Relaxed structures from a DFT study of these cases:
- an As vacancy with added 2 H near the interface of Al2O3 on Ga-terminated GaAs(001)
- an As vacancy near the interface of Al2O3 on Ga-terminated GaAs(001)

They can include metastable forms and reference structures, such as a clean host or a free molecule. Learned potentials proposed many of the starting structures, and made any amorphous part.

A periodic cell (Al56As47Ga56H4O95, charge -2, net moment 1 μB), relaxed in HSE06:
258
Lattice="11.3358 0 0 0 11.3358 0 -0.0466 0.1965 31.2178" pbc="T T T"
Ga 8.671 8.698 0.14
Ga 8.167 2.751 0.245
O 1.723 4.07 0.228
Ga 2.58 8.826 0.219
Ga 5.809 5.498 0.304
Ga 0.14 11.254 0.304
Ga 5.269 0.476 0.479
Ga 2.86 2.903 0.973
As 9.816 4.298 1.366
As 1.261 7.156 1.454
As 7.072 7.265 1.464
As 4.104 10.06 1.693
As 9.898 10.056 1.722
As 1.336 1.331 1.909
As 6.965 1.47 1.861
As 4.372 4.446 1.934
Ga 8.463 5.742 2.909
Ga 11.216 2.968 2.98
Ga 2.694 5.847 3.022
Ga 11.298 8.532 3.044
Ga 5.615 8.605 2.984
Ga 8.448 0.042 3.179
Ga 5.697 2.971 3.325
Ga 2.786 11.346 3.296
As 1.329 4.35 4.425
As 9.851 7.123 4.431
As 4.168 7.23 4.435
As 9.842 1.56 4.483
As 7 9.955 4.507
As 4.202 1.511 4.602
As 7.136 4.438 4.555
As 1.321 9.919 4.573
Ga 11.249 0.098 5.905
Ga 2.73 2.95 5.933
Ga 11.271 5.744 5.896
Ga 5.59 5.813 5.887
Ga 8.443 8.537 5.904
Ga 5.626 0.071 5.973
Ga 8.471 2.943 5.965
Ga 2.794 8.572 5.967
As 1.324 1.502 7.332
As 7.038 1.514 7.345
As 4.184 4.377 7.297
As 1.361 7.148 7.329
As 7.007 7.178 7.346
As 9.845 9.996 7.305
As 9.883 4.341 7.354
As 4.194 10.003 7.365
Ga 5.588 2.946 8.736
Ga 11.294 8.599 8.745
Ga 2.748 0.08 8.765
Ga 8.447 0.074 8.762
Ga 11.253 2.905 8.792
Ga 8.426 5.733 8.759
Ga 2.785 5.765 8.772
Ga 5.619 8.608 8.802
As 4.158 1.531 10.123
As 1.361 4.33 10.146
As 9.875 7.154 10.117
As 9.835 1.483 10.201
As 7.01 4.323 10.176
As 4.179 7.198 10.192
As 1.354 10.001 10.2
As 7.044 10.026 10.189
Ga 11.257 0.074 11.645
Ga 5.586 0.152 11.557
Ga 2.725 2.901 11.584
Ga 8.371 2.861 11.646
Ga 5.615 5.784 11.597
Ga 11.293 5.752 11.567
Ga 8.499 8.56 11.566
Ga 2.789 8.608 11.683
As 9.886 4.293 12.939
As 4.13 4.351 12.928
As 1.338 7.132 13.04
As 7.033 7.222 12.968
As 9.847 9.978 13.023
As 4.266 10.067 13.004
As 1.327 1.523 13.05
As 6.95 1.466 13.093
Ga 8.488 5.763 14.264
Ga 2.854 0.152 14.412
Ga 5.469 2.976 14.402
Ga 11.165 2.888 14.507
Ga 2.782 5.702 14.46
Ga 11.301 8.614 14.46
Ga 6.023 9.001 14.502
Ga 8.008 10.916 14.506
As 7.003 4.428 15.619
As 4.297 7.266 15.565
As 9.677 1.273 15.708
As 9.801 7.139 15.817
As 1.583 9.954 15.784
As 4.014 1.704 15.971
As 1.278 4.339 15.955
H 6.408 10.617 16.617
Ga 8.149 2.758 16.898
Ga 0.112 0.14 16.96
Ga 5.734 5.982 17.022
Ga 5.604 0.421 17.275
Ga 0.095 6.058 17.309
Ga 2.89 8.236 17.274
Ga 2.27 2.717 17.57
Ga 8.463 8.187 17.574
H 8.194 9.713 17.637
O 6.746 7.361 17.905
O 1.135 7.608 17.877
O 6.811 1.803 17.951
H 4.976 5.09 18.084
O 1.187 1.248 18.165
O 11.078 10.416 18.443
O 8.614 3.615 18.459
O 4.203 8.382 18.651
O 4.553 11.159 18.732
O 11.177 5.061 18.876
O 9.845 7.847 18.923
Al 0.234 8.776 18.916
O 2.756 3.762 19.098
O 1.975 9.925 19.412
Al 7.435 2.446 19.523
Al 5.951 7.768 19.514
Al 0.977 11.385 19.559
Al 9.894 3.894 19.686
Al 3.667 9.647 19.791
Al 1.238 4.729 20.02
Al 5.185 0.541 20.147
Al 4.341 3.719 20.114
O 6.248 3.791 20.092
O 6.887 0.663 20.336
O 0.229 3.152 20.327
O 1.952 6.452 20.335
O 7.517 7.016 20.301
O 8.999 2.341 20.396
O 5.226 6.302 20.358
Al 9.094 7.662 20.535
O 6.097 9.317 20.515
O 4.363 2.027 20.715
Al 6.994 5.382 20.748
O 0.119 8.59 20.719
O 10.86 11.323 20.79
O 8.965 4.956 20.855
O 1.806 0.941 21.002
Al 3.599 6.601 21.016
O 8.824 9.349 21.082
O 3.735 8.398 21.194
Al 7.395 10.45 21.22
O 4.167 10.872 21.245
O 3.447 4.657 21.316
Al 9.696 1.155 21.369
Al 0.659 7.027 21.464
O 0.297 5.251 21.633
Al 10.464 9.804 21.595
Al 0.865 2.266 21.667
Al 3.34 1.08 21.83
O 9.958 7.132 22.084
O 8.573 0.22 22.249
Al 4.997 9.276 22.184
Al 9.952 5.266 22.361
O 6.747 5.255 22.523
O 10.75 1.869 22.629
O 2.151 2.804 22.792
O 3.584 6.501 22.947
O 6.479 10.326 22.859
Al 3.082 4.486 23.039
O 1.097 7.633 23.079
O 6.016 7.891 23.057
O 6.685 2.129 23.262
O 9.012 3.873 23.318
O 10.779 9.696 23.344
Al 5.417 6.2 23.355
O 3.984 0.866 23.473
Al 7.218 3.831 23.478
O 3.727 9.398 23.625
O 4.695 4.331 23.701
Al 7.653 0.353 23.754
Al 10.679 7.6 23.825
Al 2.709 7.884 23.776
Al 9.831 2.483 24.005
O 10.644 5.806 24.017
Al 7.105 8.904 24.074
O 1.504 0.709 24.247
Al 5.341 1.66 24.267
Al 0.394 10.693 24.475
Al 3.092 10.89 24.471
Al 1.551 2.596 24.583
O 2.073 4.448 24.552
O 8.239 10.201 24.586
O 8.802 7.818 24.687
O 8.763 1.405 24.841
O 11.171 3.089 24.957
O 5.334 6.287 25.112
O 1.766 9.745 25.067
O 6.418 0.514 25.206
O 6.868 4.228 25.156
Al 10.898 4.807 25.386
Al 5.064 4.456 25.468
O 2.367 7.201 25.481
Al 9.5 9.389 25.473
O 4.731 2.644 25.569
O 11.043 8.164 25.576
O 6.123 8.969 25.639
O 10.611 10.792 25.817
Al 2.273 5.472 25.998
O 3.994 11.396 25.95
Al 1.356 8.473 26.219
O 9.429 5.135 26.334
Al 7.793 1.164 26.403
O 2.04 2.302 26.355
Al 5.89 7.346 26.357
Al 5.655 10.54 26.366
Al 9.001 7.12 26.482
Al 3.712 1.728 26.602
Al 7.65 4.585 26.704
O 3.765 4.878 26.662
O 0.655 5.234 26.723
O 7.382 6.523 26.831
O 7.934 2.788 27.04
O 8.912 8.929 27.088
Al 10.538 11.084 27.542
O 4.637 7.25 27.594
O 6.687 11.508 27.605
Al 0.871 2.3 27.746
O 9.08 0.689 27.797
O 6.061 4.547 27.759
O 2.097 9.015 27.758
O 4.844 9.85 27.85
O 0.7 0.559 28.005
O 10.687 3.164 27.98
O 9.974 6.925 27.982
Al 10.424 5.183 28.071
O 4.354 1.686 28.221
Al 4.516 5.555 28.257
Al 9.029 2.655 28.416
Al 3.757 8.553 28.386
O 11.021 9.709 28.51
O 8.636 4.521 28.723
Al 9.675 8.552 28.747
Al 4.842 11.329 28.763
Al 1.43 10.358 28.902
O 1.868 2.839 29.095
O 3.063 5.374 29.141
Al 7.705 11.464 29.2
Al 6.96 4.865 29.256
O 3.027 11.296 29.272
Al 3.134 1.718 29.523
O 0.114 5.349 29.56
O 5.704 6.035 29.711
O 8.429 9.849 29.699
Al 1.723 4.572 29.777
O 8.305 1.854 29.867
O 3.531 8.484 30.062
O 6.02 11.462 30.073
H 10.785 0.964 30.384
O 9.79 7.727 30.448
O 1.189 10.151 30.687
O 6.91 4.223 30.886
O 3.932 1.966 31.046
Ga 10.867 6.26 31.117

A periodic cell (Al56As47Ga56H4O95, charge -3), relaxed in HSE06:
258
Lattice="11.3358 0 0 0 11.3358 0 -0.0466 0.1965 31.2178" pbc="T T T"
Ga 8.674 8.701 0.14
Ga 8.17 2.756 0.245
O 1.726 4.07 0.22
Ga 2.58 8.831 0.217
Ga 5.813 5.5 0.304
Ga 0.143 11.259 0.303
Ga 5.27 0.479 0.479
Ga 2.861 2.907 0.974
As 9.819 4.301 1.363
As 1.264 7.159 1.451
As 7.076 7.266 1.461
As 4.106 10.061 1.689
As 9.903 10.059 1.718
As 1.341 1.332 1.908
As 6.968 1.472 1.858
As 4.376 4.449 1.933
Ga 8.466 5.743 2.915
Ga 11.219 2.968 2.985
Ga 2.698 5.85 3.027
Ga 11.302 8.534 3.048
Ga 5.618 8.606 2.984
Ga 8.454 0.045 3.179
Ga 5.699 2.972 3.329
Ga 2.791 11.347 3.299
As 1.333 4.35 4.423
As 9.856 7.124 4.431
As 4.172 7.231 4.435
As 9.846 1.561 4.483
As 7.006 9.954 4.498
As 4.207 1.51 4.604
As 7.139 4.438 4.557
As 1.326 9.92 4.575
Ga 11.253 0.098 5.916
Ga 2.734 2.95 5.94
Ga 11.278 5.743 5.903
Ga 5.594 5.813 5.899
Ga 8.447 8.54 5.907
Ga 5.635 0.067 5.975
Ga 8.476 2.942 5.976
Ga 2.8 8.572 5.978
As 1.332 1.501 7.337
As 7.045 1.506 7.346
As 4.188 4.373 7.303
As 1.364 7.146 7.334
As 7.011 7.184 7.346
As 9.847 9.995 7.308
As 9.89 4.343 7.357
As 4.207 10 7.365
Ga 5.594 2.936 8.748
Ga 2.76 0.074 8.774
Ga 8.449 0.069 8.78
Ga 11.255 2.901 8.803
Ga 8.429 5.738 8.767
Ga 2.792 5.766 8.786
Ga 5.627 8.61 8.82
Ga 11.297 8.598 8.759
As 4.176 1.511 10.138
As 9.868 7.164 10.128
As 9.841 1.478 10.21
As 1.365 4.327 10.15
As 7.015 4.321 10.167
As 4.186 7.198 10.203
As 1.37 9.994 10.197
As 7.05 10.021 10.209
Ga 5.595 0.134 11.612
Ga 2.737 2.889 11.585
Ga 5.64 5.788 11.607
Ga 11.29 5.755 11.57
Ga 8.497 8.561 11.617
Ga 8.356 2.852 11.653
Ga 2.812 8.623 11.71
Ga 11.265 11.388 11.65
As 9.888 4.286 12.934
As 4.132 4.351 12.92
As 1.332 1.517 13.048
As 1.345 7.124 13.039
As 6.999 7.239 13.004
As 9.842 10.011 13.049
As 6.988 1.445 13.123
As 4.311 10.018 13.067
Ga 8.473 5.761 14.24
Ga 2.864 0.132 14.396
Ga 5.483 2.963 14.372
Ga 11.304 8.623 14.439
Ga 11.179 2.897 14.511
Ga 2.753 5.658 14.468
Ga 8.027 10.899 14.7
Ga 6.034 8.963 14.769
As 7.001 4.416 15.612
As 4.234 7.185 15.592
As 9.724 1.309 15.708
As 9.794 7.136 15.8
As 1.588 9.946 15.787
As 4.015 1.705 15.958
As 1.269 4.328 15.957
H 6.39 10.588 16.634
Ga 8.165 2.759 16.889
Ga 0.132 0.153 16.956
Ga 5.7 5.92 17.034
Ga 5.604 0.425 17.259
Ga 0.085 6.052 17.29
Ga 2.868 8.206 17.28
Ga 8.419 8.158 17.54
Ga 2.274 2.714 17.561
H 8.127 9.68 17.654
O 6.725 7.301 17.914
O 1.108 7.603 17.89
O 6.816 1.804 17.952
H 4.99 4.995 18.122
O 1.204 1.247 18.179
O 11.08 10.424 18.442
O 8.607 3.625 18.461
O 4.204 8.371 18.658
O 4.554 11.155 18.729
O 11.168 5.066 18.874
O 9.818 7.856 18.914
Al 0.181 8.768 18.895
O 2.74 3.77 19.101
O 1.987 9.935 19.428
Al 7.441 2.461 19.511
Al 5.94 7.764 19.503
Al 0.986 11.38 19.556
Al 9.892 3.902 19.68
Al 3.676 9.656 19.777
Al 1.236 4.73 20.003
Al 5.193 0.552 20.129
Al 4.345 3.739 20.09
O 6.258 3.795 20.105
O 6.891 0.665 20.338
O 0.224 3.16 20.332
O 1.957 6.452 20.33
O 7.51 7.025 20.312
O 9 2.349 20.397
O 5.226 6.301 20.362
Al 9.085 7.673 20.529
O 6.096 9.316 20.517
O 4.365 2.038 20.694
Al 6.995 5.387 20.747
O 0.106 8.59 20.705
O 10.863 11.329 20.793
O 8.963 4.963 20.856
O 1.808 0.944 21.013
Al 3.601 6.606 21.01
O 8.822 9.359 21.083
O 3.732 8.404 21.2
Al 7.393 10.456 21.213
O 4.184 10.882 21.244
O 3.46 4.663 21.315
Al 9.699 1.161 21.364
Al 0.665 7.036 21.448
O 0.294 5.266 21.627
Al 10.463 9.809 21.587
Al 0.868 2.272 21.664
Al 3.353 1.083 21.812
O 9.947 7.144 22.086
O 8.577 0.229 22.25
Al 5 9.285 22.173
Al 9.953 5.28 22.354
O 6.748 5.266 22.526
O 10.751 1.874 22.63
O 2.142 2.825 22.794
O 3.585 6.506 22.947
O 6.482 10.333 22.86
Al 3.082 4.494 23.032
O 1.099 7.646 23.066
O 6.014 7.9 23.059
O 6.688 2.14 23.261
O 9.015 3.885 23.32
Al 5.417 6.209 23.349
O 10.777 9.702 23.34
O 3.981 0.885 23.467
Al 7.221 3.841 23.474
O 3.728 9.412 23.623
Al 7.652 0.363 23.749
O 4.693 4.334 23.702
Al 10.681 7.611 23.811
Al 2.712 7.896 23.76
Al 9.832 2.491 24
O 10.647 5.819 24.014
Al 7.104 8.916 24.069
O 1.502 0.723 24.246
Al 5.339 1.676 24.261
Al 0.392 10.706 24.465
Al 3.09 10.904 24.461
Al 1.55 2.609 24.576
O 2.072 4.462 24.551
O 8.236 10.213 24.59
O 8.797 7.829 24.685
O 8.763 1.414 24.839
O 11.17 3.099 24.957
O 5.336 6.294 25.108
O 1.764 9.759 25.058
O 6.415 0.526 25.201
O 6.87 4.236 25.154
Al 10.9 4.818 25.38
Al 5.066 4.465 25.465
O 2.368 7.213 25.471
Al 9.501 9.397 25.466
O 4.735 2.653 25.572
O 11.042 8.172 25.568
O 6.122 8.979 25.637
O 10.611 10.8 25.811
O 3.991 11.406 25.944
Al 2.274 5.486 25.991
Al 1.357 8.485 26.206
O 9.431 5.143 26.33
Al 7.793 1.171 26.397
O 2.041 2.313 26.35
Al 5.892 7.355 26.351
Al 5.653 10.551 26.359
Al 9.002 7.13 26.476
Al 3.711 1.736 26.598
Al 7.652 4.593 26.701
O 3.766 4.89 26.659
O 0.656 5.246 26.72
O 7.384 6.532 26.828
O 7.933 2.794 27.037
O 8.915 8.938 27.084
Al 10.538 11.09 27.536
O 6.688 0.179 27.6
O 4.639 7.26 27.589
Al 0.871 2.307 27.74
O 2.096 9.024 27.748
O 9.082 0.696 27.791
O 6.061 4.555 27.754
O 4.842 9.861 27.843
O 0.7 0.566 27.998
O 10.687 3.171 27.975
O 9.975 6.934 27.976
Al 10.426 5.192 28.065
O 4.354 1.694 28.217
Al 4.516 5.565 28.254
Al 9.029 2.662 28.412
Al 3.756 8.563 28.378
O 11.021 9.717 28.505
O 8.635 4.529 28.715
Al 9.676 8.56 28.745
Al 4.842 11.337 28.759
Al 1.429 10.365 28.897
O 1.869 2.846 29.087
O 3.061 5.383 29.135
Al 7.706 11.47 29.196
Al 6.96 4.87 29.252
O 3.026 11.304 29.265
Al 3.134 1.725 29.521
O 0.115 5.355 29.555
O 5.702 6.039 29.708
O 8.43 9.855 29.694
Al 1.724 4.579 29.772
O 8.305 1.859 29.861
O 3.526 8.493 30.052
O 6.021 11.467 30.067
H 10.792 0.968 30.379
O 9.792 7.733 30.442
O 1.19 10.156 30.68
O 6.91 4.224 30.879
O 3.934 1.971 31.04
Ga 10.869 6.265 31.118

A periodic cell (Al56As47Ga56H4O95, charge -3), relaxed in HSE06:
258
Lattice="11.3358 0 0 0 11.3358 0 -0.0466 0.1965 31.2178" pbc="T T T"
Ga 8.67 8.7 0.144
O 1.725 4.067 0.223
Ga 2.576 8.829 0.219
Ga 8.166 2.752 0.252
Ga 5.809 5.497 0.314
Ga 0.138 11.255 0.312
Ga 5.265 0.473 0.478
Ga 2.856 2.901 0.977
As 9.816 4.294 1.372
As 1.262 7.154 1.458
As 7.073 7.262 1.473
As 4.105 10.053 1.695
As 9.898 10.051 1.729
As 1.337 1.327 1.917
As 6.964 1.462 1.863
As 4.371 4.439 1.941
Ga 8.46 5.733 2.926
Ga 11.211 2.956 3
Ga 2.692 5.838 3.039
Ga 5.611 8.595 3.003
Ga 11.295 8.522 3.059
Ga 8.446 0.034 3.194
Ga 5.692 2.959 3.337
Ga 2.785 11.335 3.307
As 1.326 4.337 4.438
As 9.848 7.111 4.444
As 9.838 1.548 4.501
As 4.164 7.216 4.453
As 7.001 9.942 4.52
As 4.2 1.496 4.614
As 7.132 4.423 4.567
As 1.32 9.908 4.585
Ga 11.246 0.078 5.933
Ga 11.264 5.725 5.919
Ga 5.585 5.791 5.917
Ga 8.439 8.52 5.931
Ga 5.626 0.058 5.994
Ga 2.723 2.93 5.957
Ga 8.463 2.929 5.993
Ga 2.787 8.556 5.993
As 4.18 4.347 7.323
As 1.348 7.129 7.348
As 9.839 9.978 7.329
As 1.319 1.484 7.357
As 7.037 1.494 7.37
As 9.877 4.325 7.378
As 7.002 7.156 7.37
As 4.199 9.984 7.378
Ga 2.758 0.059 8.789
Ga 8.446 0.058 8.809
Ga 5.578 2.907 8.784
Ga 11.229 2.872 8.83
Ga 2.77 5.736 8.794
Ga 8.418 5.713 8.803
Ga 5.624 8.597 8.838
Ga 11.274 8.568 8.784
As 4.175 1.468 10.175
As 1.346 4.301 10.164
As 7.014 4.278 10.208
As 4.17 7.174 10.2
As 9.835 7.155 10.169
As 1.355 9.978 10.2
As 7.046 10.003 10.229
As 9.833 1.451 10.251
Ga 2.72 2.855 11.591
Ga 11.254 5.722 11.577
Ga 5.611 5.754 11.599
Ga 5.652 0.135 11.669
Ga 8.302 2.765 11.735
Ga 2.765 8.58 11.689
Ga 8.546 8.638 11.684
Ga 11.239 11.316 11.697
As 4.12 4.323 12.916
As 9.863 4.253 12.946
As 1.293 7.116 13.041
As 7.009 7.202 12.978
As 4.251 9.998 13.041
As 1.327 1.493 13.06
As 9.744 10.133 13.171
As 7.027 1.328 13.262
Ga 5.477 2.896 14.336
Ga 8.443 5.709 14.266
Ga 2.864 0.138 14.441
Ga 2.704 5.622 14.398
Ga 11.258 8.68 14.403
Ga 11.171 2.881 14.538
Ga 5.681 8.605 14.574
H 8.481 10.37 15.401
As 9.728 1.267 15.636
As 6.987 4.341 15.615
As 4.127 7.033 15.722
As 9.809 7.083 15.777
As 1.567 9.944 15.8
As 1.293 4.312 15.943
Ga 7.047 10.13 15.943
As 4.042 1.686 15.987
Ga 8.257 2.734 16.886
Ga 0.121 0.205 16.955
Ga 5.668 5.743 17.077
Ga 5.752 0.394 17.188
Ga 0.107 6.006 17.264
Ga 2.807 8.291 17.326
Ga 8.348 7.917 17.498
H 7.778 9.442 17.543
Ga 2.306 2.704 17.56
O 6.68 7.119 17.948
O 1.048 7.606 17.883
O 6.863 1.832 17.959
O 1.219 1.258 18.192
H 4.935 4.811 18.161
O 11.098 10.421 18.435
O 8.646 3.656 18.457
O 4.236 8.369 18.631
O 4.671 11.13 18.664
Al 0.04 8.735 18.833
O 11.19 5.077 18.876
O 9.702 7.881 18.893
O 2.733 3.795 19.082
O 2.089 9.986 19.402
Al 7.483 2.497 19.502
Al 5.914 7.728 19.513
Al 1.028 11.366 19.547
Al 9.924 3.916 19.685
Al 3.766 9.684 19.746
Al 1.268 4.737 20.005
Al 5.242 0.598 20.052
Al 4.364 3.792 20.051
O 6.3 3.806 20.119
O 6.93 0.679 20.333
O 5.204 6.26 20.349
O 1.971 6.476 20.309
O 7.487 7.029 20.339
O 9.034 2.368 20.396
O 0.25 3.18 20.352
O 6.117 9.304 20.496
O 4.381 2.063 20.623
Al 9.05 7.691 20.556
O 0.073 8.585 20.643
Al 7.029 5.374 20.762
O 10.887 11.337 20.783
O 8.979 4.984 20.856
O 1.835 0.946 21.023
Al 3.599 6.618 21.011
O 8.825 9.383 21.075
O 3.774 8.414 21.172
Al 7.396 10.474 21.206
O 4.255 10.909 21.191
O 3.43 4.662 21.302
Al 9.717 1.169 21.36
Al 0.682 7.06 21.415
O 0.297 5.306 21.614
Al 10.473 9.821 21.569
Al 0.889 2.269 21.672
Al 3.409 1.078 21.755
O 9.929 7.171 22.094
O 8.592 0.243 22.25
Al 5.025 9.292 22.159
Al 9.966 5.304 22.355
O 6.76 5.276 22.536
O 10.765 1.874 22.634
O 2.128 2.858 22.809
O 3.583 6.528 22.935
O 6.497 10.337 22.851
Al 3.07 4.504 23.026
O 1.104 7.678 23.033
O 6.023 7.907 23.056
O 6.694 2.153 23.259
O 9.027 3.899 23.321
Al 5.416 6.217 23.346
O 10.788 9.716 23.32
O 3.991 0.9 23.429
Al 7.234 3.851 23.481
O 3.734 9.435 23.591
Al 7.664 0.374 23.745
O 4.686 4.36 23.689
Al 2.712 7.922 23.748
Al 10.691 7.633 23.798
Al 9.841 2.501 23.996
O 10.66 5.841 24.012
Al 7.115 8.92 24.07
Al 5.341 1.682 24.249
O 1.509 0.738 24.25
Al 3.092 10.927 24.432
Al 0.396 10.72 24.454
Al 1.55 2.63 24.578
O 2.072 4.486 24.558
O 8.243 10.225 24.592
O 8.791 7.84 24.69
O 8.768 1.428 24.838
O 11.17 3.116 24.959
O 1.773 9.764 25.029
O 5.332 6.307 25.105
O 6.419 0.537 25.194
O 6.864 4.244 25.158
Al 10.902 4.836 25.378
Al 5.057 4.478 25.453
O 2.369 7.23 25.459
Al 9.504 9.405 25.47
O 4.722 2.665 25.552
O 11.047 8.192 25.553
O 6.123 8.989 25.633
O 10.621 10.806 25.808
O 3.993 11.421 25.919
Al 2.276 5.505 25.994
Al 1.361 8.504 26.192
O 9.428 5.156 26.327
Al 5.888 7.366 26.349
Al 5.652 10.563 26.348
Al 7.796 1.18 26.394
O 2.039 2.327 26.352
Al 8.995 7.137 26.478
Al 3.708 1.746 26.587
Al 7.647 4.601 26.705
O 3.768 4.904 26.659
O 0.655 5.265 26.722
O 7.378 6.541 26.831
O 7.933 2.802 27.038
O 8.918 8.947 27.086
Al 10.54 11.097 27.534
O 6.686 0.186 27.595
O 4.639 7.269 27.592
Al 0.871 2.316 27.74
O 2.093 9.039 27.736
O 9.081 0.7 27.788
O 6.062 4.561 27.765
O 4.833 9.873 27.83
O 0.699 0.575 28
O 10.687 3.181 27.975
O 9.974 6.943 27.975
Al 10.429 5.202 28.064
O 4.351 1.699 28.207
Al 4.519 5.572 28.258
Al 9.029 2.671 28.414
Al 3.751 8.575 28.37
O 11.02 9.726 28.509
O 8.635 4.537 28.718
Al 9.676 8.567 28.748
Al 4.842 11.345 28.752
Al 1.429 10.372 28.9
O 1.868 2.852 29.088
O 3.063 5.386 29.139
Al 7.705 11.474 29.193
Al 6.961 4.875 29.261
O 3.026 11.31 29.263
Al 3.134 1.731 29.516
O 0.116 5.361 29.558
O 5.703 6.044 29.719
O 8.427 9.858 29.697
Al 1.725 4.583 29.776
O 8.304 1.863 29.86
O 3.513 8.502 30.043
O 6.018 11.47 30.064
H 10.782 0.964 30.391
O 9.789 7.734 30.445
O 1.19 10.16 30.684
O 6.91 4.224 30.886
O 3.931 1.968 31.04
Ga 10.865 6.264 31.124
